Calculated properties

Compound, Case, Method, Remark, Transition-state Bader charge of the reacting Ti atom [e], Transition-state Bader charge of the reacting Ru atom [e], Transition-state Bader charge of the reacting O atom [e]
bare (100) face of TiN, "reaction RuO4 → RuO3* + O* at a full inhibitor layer of trimethoxy(phenyl)silane (bound by SiPh(OMe)3 → SiC8H11O2* + CH3O*; 1.1 per nm²), less one molecule per cell,, A = 1.78 nm² per cell", r²SCAN+rVV10, an unconfirmed saddle; other bonds change too, 1.93, 1.04, -1.10